## TiMoSe₂Te₂ in #187, Se-site As, under -0.8% of biaxial strain in the (0001) plane (on the ordered crystal's own axes), 1 in 8
PBE+D3(BJ) results
remark: doubtful: the average over energy may be far from the value at the Fermi level itself, and can even change the other way
mean density of states in a window of roughly ±0.4 eV centred on EF: 0.624 states/eV per atom

## ScRuP in #189
PBE results
mean density of states in a window of roughly ±0.4 eV centred on EF: 0.358 states/eV per atom

## α-germanium
GFN1-xTB (tight binding) results
mean density of states in a window of roughly ±0.4 eV centred on EF: 0.061 states/eV per atom

## In6N5P in P3m1
PBE+D2 results
mean density of states in a window of roughly ±0.4 eV centred on EF: 0.069 states/eV per atom

## Pb₂TiNbO₆ in #123, neutral O vacancy (next to 2 Nb), 30-atom cell
PBE results
remark: doubtful: the average over energy may be far from the value at the Fermi level itself, and can even change the other way
mean density of states in a window of roughly ±0.4 eV centred on EF: 0.284 states/eV per atom

## CdI2-type iron(II) bromide in #164, Fe-site Sb, 25% Sb
rev-vdW-DF2 results
mean density of states in a window of roughly ±0.4 eV centred on EF: 0.755 states/eV per atom
degree of spin polarisation around EF: -99.76 %
cell spin magnetic moment: 11 Bohr magnetons
largest single-site spin moment (m_max): 3.278 Bohr magnetons

## InGa₂As₂Sb in #156, neutral Sb vacancy, 24-atom cell
PBE results
mean density of states in a window of roughly ±0.4 eV centred on EF: 0.106 states/eV per atom

## MoFeP in #62
PBEsol results
mean density of states in a window of roughly ±0.4 eV centred on EF: 0.815 states/eV per atom

## MgCu2-type HfMo₂, Mo-site Zn, 1 in 16
PBEsol results
mean density of states in a window of roughly ±0.4 eV centred on EF: 0.697 states/eV per atom

## GeSSe in #164, Ge-site Hf (next to 6 S), 1 in 8
r2SCAN+D3(BJ) results
mean density of states in a window of roughly ±0.4 eV centred on EF: 0.166 states/eV per atom

## HfZrTiN3 in P3m1, C substituting for N (next to 3 Ti and 3 Zr), 1 in 12
PBE results
mean density of states in a window of roughly ±0.4 eV centred on EF: 0.323 states/eV per atom

## SnGe7 in Amm2, As substituting for Ge (site 2 of 5), 3.57% As
PBE results
remark: doubtful
mean density of states in a window of roughly ±0.4 eV centred on EF: 0.121 states/eV per atom